First-principles data

bcc iron (Im-3m, no. 229) was studied in revPBE+D3, where its local spin moment on Fe equals 2.19 μ_B. When Fe (Im-3m) is measured, the ordered moment is 2.2 μB (for Fe, polarized neutron diffraction).